Calculated properties

Calculations on the product complex of the gas-phase silylation Mo(CH2CHCH2)Cp(CO)2 + SiH2Cl2 → Mo(SiHCl2)Cp(CO)2 + CH3CHCH2 (singlet) with ωB97M-V//ωB97X-D3(BJ) (remark: not checked against measurements) yield a relative enthalpy at 298 K (vs. separated reactants) of -67.3 kJ mol⁻¹.

Calculations on the reactant complex of the gas-phase abstraction Pt(CH3)2(cod) + Br → Pt(CH2)(CH3)(cod) + HBr (doublet; cod: 1,5-cyclooctadiene) with PW6B95-D3(BJ)//ωB97X-D3(BJ) (remark: not checked against measurements) yield a relative enthalpy at 298 K (vs. separated reactants) of -104.0 kJ mol⁻¹.

With r2SCAN-D4//ωB97X-D3(BJ), we obtain for the precursor complex in the gas-phase ligand metathesis of ScHCl2 with BH3 giving ScH2Cl and BH2Cl (singlet) (remark: not checked against measurements) a relative enthalpy at 298 K (vs. separated reactants) of -254.1 kJ mol⁻¹.

With PBE0-D3(BJ)//ωB97X-D3(BJ), we obtain for the reactant complex of the gas-phase abstraction WH2Cp2 + F → WHCp2 + HF (doublet) (remark: not checked against measurements; strong spin-orbit coupling is left out) a relative enthalpy at 298 K (vs. separated reactants) of -240.8 kJ mol⁻¹.

Calculations on the product complex of the gas-phase protolysis Ta(CH3O)3(OH)2 + H2O → Ta(CH3O)2(OH)3 + CH3OH (singlet) with r2SCAN-D4//ωB97X-D3(BJ) (remark: not checked against measurements) yield a relative enthalpy at 298 K (vs. separated reactants) of -39.7 kJ mol⁻¹.

Calculations on the reactant complex of the gas-phase protolysis Al(CH3CH(CH3)O)(CH3)2 + PH3 → Al(CH3CH(CH3)O)(CH3)(PH2) + CH4 (singlet) with PW6B95-D3(BJ)//ωB97X-D3(BJ) (remark: not checked against measurements) yield a relative enthalpy at 298 K (vs. separated reactants) of -37.0 kJ mol⁻¹.

With PW6B95-D3(BJ)//ωB97X-D3(BJ), we obtain for an intermediate of the gas-phase ligand exchange Ru(EtCp)(dmpd) + AlCl3 → Ru(dmpd)Cl + Al(EtCp)Cl2 (singlet, with both the old and the new bonds; dmpd: 2,4-dimethylpentadienyl) (remark: not checked against measurements) a relative enthalpy at 298 K (vs. separated reactants) of -4.9 kJ mol⁻¹.

Calculations on the reactant complex (RC) for VCl4 + (CH3)3CNH2 → V((CH3)3CNH)Cl3 + HCl (protolysis, gas phase) (doublet) with r2SCAN-D4//ωB97X-D3(BJ) (remark: not checked against measurements) yield a relative enthalpy at 298 K (vs. separated reactants) of -64.9 kJ mol⁻¹.

With ωB97M-V//ωB97X-D3(BJ), we obtain for the reactant complex of the gas-phase abstraction SiH(N(CH3)2)3 + OH → SiH(N(CH2)(CH3))(N(CH3)2)2 + H2O (doublet) (remark: not checked against measurements) a relative enthalpy at 298 K (vs. separated reactants) of -25.4 kJ mol⁻¹.

Calculations on the precursor complex in the gas-phase ligand metathesis of WH(O)2Cl with BH3 giving WH2(O)2 and BH2Cl (singlet) with r2SCAN-D4//ωB97X-D3(BJ) (remark: not checked against measurements) yield a relative enthalpy at 298 K (vs. separated reactants) of -152.5 kJ mol⁻¹.

With r2SCAN-D4//ωB97X-D3(BJ), we obtain for the precursor complex in the gas-phase ligand metathesis of MoO2Br2 with Ga(CH3)3 giving MoO2(CH3)Br and Ga(CH3)2Br (singlet) (remark: not checked against measurements) a relative enthalpy at 298 K (vs. separated reactants) of -29.3 kJ mol⁻¹.

With ωB97M-V//ωB97X-D3(BJ), we obtain for the product complex of the gas-phase ligand exchange Rh(CH2CHCH2)(CO)2 + SiCl(CH3)3 → RhCl(CO)2 + Si(CH2CHCH2)(CH3)3 (singlet) (remark: not checked against measurements) a relative enthalpy at 298 K (vs. separated reactants) of 12.1 kJ mol⁻¹.

Calculations on the reactant complex of the gas-phase ligand exchange YCp3 + Al(CH3)3 → Y(CH3)Cp2 + Al(CH3)2Cp (singlet) with PBE0-D3(BJ)//ωB97X-D3(BJ) (remark: not checked against measurements) yield a relative enthalpy at 298 K (vs. separated reactants) of -43.2 kJ mol⁻¹.

Calculations on the reactant complex (RC) for ZrCl4 + CH3C(O)OH → Zr(CH3C(O)O)Cl3 + HCl (protolysis, gas phase) (singlet) with r2SCAN-D4//ωB97X-D3(BJ) (remark: not checked against measurements) yield a relative enthalpy at 298 K (vs. separated reactants) of -85.2 kJ mol⁻¹.

With ωB97M-V//ωB97X-D3(BJ), we obtain for the reactant complex of the gas-phase ligand exchange Al(CH3CH(CH3)O)(CH3)2 + Ga(CH3)3 → Al(CH3)3 + Ga(CH3CH(CH3)O)(CH3)2 (singlet) (remark: not checked against measurements) a relative enthalpy at 298 K (vs. separated reactants) of -51.8 kJ mol⁻¹.

With PW6B95-D3(BJ)//ωB97X-D3(BJ), we obtain for the precursor complex in the gas-phase ligand metathesis of MoHCl3 with SiH4 giving MoH2Cl2 and SiH3Cl (triplet) (remark: not checked against measurements) a relative enthalpy at 298 K (vs. separated reactants) of -12.3 kJ mol⁻¹.

Calculations on the reactant complex of the gas-phase reaction RuCp2 + Si(OH)(OSiH3)3 → RuCp(OH) + Si(OSiH3)3(cyclo[CHCHCHCHCH]) (singlet; second reactant: a molecular model of a lone silanol; surface modeled: silica) with PW6B95-D3(BJ)//ωB97X-D3(BJ) (remark: not checked against measurements) yield a relative enthalpy at 298 K (vs. separated reactants) of -44.4 kJ mol⁻¹.

With ωB97M-V//ωB97X-D3(BJ), we obtain for the reactant complex of the gas-phase ligand exchange NbH3Cp2 + AlCl3 → NbH2Cp2Cl + AlHCl2 (singlet) (remark: not checked against measurements) a relative enthalpy at 298 K (vs. separated reactants) of -129.4 kJ mol⁻¹.

With PW6B95-D3(BJ)//ωB97X-D3(BJ), we obtain for the precursor complex in the gas-phase ligand metathesis of SiBr4 with AlI3 giving SiBr3I and AlBrI2 (singlet) (remark: not checked against measurements) a relative enthalpy at 298 K (vs. separated reactants) of -32.8 kJ mol⁻¹.

Calculations on the reactant complex of the gas-phase protolysis MoH2Cp2 + CH3CH2OH → MoH(CH3CH2O)Cp2 + H2 (singlet) with PBE0-D3(BJ)//ωB97X-D3(BJ) (remark: not checked against measurements) yield a relative enthalpy at 298 K (vs. separated reactants) of -31.1 kJ mol⁻¹.

With ωB97M-V//ωB97X-D3(BJ), we obtain for an intermediate of the gas-phase silylation Rh(EtCp)(cod) + SiH4 → Rh(SiH3)(cod) + EtCpH (singlet, whose only reacting bonds are the old Rh-C and the new Rh-Si; EtCpH: 1-ethylcyclopentadiene, cod: 1,5-cyclooctadiene) (remark: not checked against measurements) a relative enthalpy at 298 K (vs. separated reactants) of 12.6 kJ mol⁻¹.

Calculations on the product complex of the gas-phase protolysis Co(EtCp)2 + HCl → Co(EtCp)Cl + EtCpH (doublet; EtCpH: 1-ethylcyclopentadiene) with ωB97M-V//ωB97X-D3(BJ) (remark: not checked against measurements) yield a relative enthalpy at 298 K (vs. separated reactants) of -28.8 kJ mol⁻¹.

With ωB97M-V//ωB97X-D3(BJ), we obtain for the reactant complex of the gas-phase abstraction Ru(EtCp)2 + F → Ru(cyclo[C(CHCH3)CHCHCHCH])(EtCp) + HF (doublet) (remark: not checked against measurements) a relative enthalpy at 298 K (vs. separated reactants) of -169.9 kJ mol⁻¹.

With ωB97M-V//ωB97X-D3(BJ), we obtain for an intermediate along the protonolysis pathway Rh(CH2CHCH2)(CO)2(g) + PH3(g) → Rh(PH2)(CO)2(g) + CH3CHCH2(g) (singlet, whose only reacting bonds are the old Rh-C and the new Rh-P) (remark: not checked against measurements) a relative enthalpy at 298 K (vs. separated reactants) of 25.0 kJ mol⁻¹.

With PW6B95-D3(BJ)//ωB97X-D3(BJ), we obtain for the encounter complex in the gas-phase protolytic reaction of HfI4 with HCOOH yielding Hf(HCOO)I3 and HI (singlet) (remark: not checked against measurements) a relative enthalpy at 298 K (vs. separated reactants) of -63.9 kJ mol⁻¹.

Calculations on the reactant complex of the gas-phase abstraction Cu(Me-amd) + O → Cu(CH3NC(CH2)NCH3) + OH (triplet; Me-amd: N,N'-dimethylacetamidinate) with ωB97M-V//ωB97X-D3(BJ) (remark: not checked against measurements) yield a relative enthalpy at 298 K (vs. separated reactants) of -248.4 kJ mol⁻¹.

Calculations on the encounter complex in the gas-phase protolytic reaction of AlCl3 with CH3CH2OH yielding Al(CH3CH2O)Cl2 and HCl (singlet) with ωB97M-V//ωB97X-D3(BJ) (remark: not checked against measurements) yield a relative enthalpy at 298 K (vs. separated reactants) of -137.6 kJ mol⁻¹.

Calculations on the product complex of the gas-phase protolysis GaF3 + HBr → GaBrF2 + HF (singlet) with r2SCAN-D4//ωB97X-D3(BJ) (remark: not checked against measurements) yield a relative enthalpy at 298 K (vs. separated reactants) of -98.0 kJ mol⁻¹.

Calculations on the reactant complex of the gas-phase protolysis Ir(CH2CHCHCH2)Cp + HCOOH → Ir(CH2CHCHCH2)(HCOO) + CpH (singlet) with ωB97M-V//ωB97X-D3(BJ) (remark: not checked against measurements) yield a relative enthalpy at 298 K (vs. separated reactants) of -39.8 kJ mol⁻¹.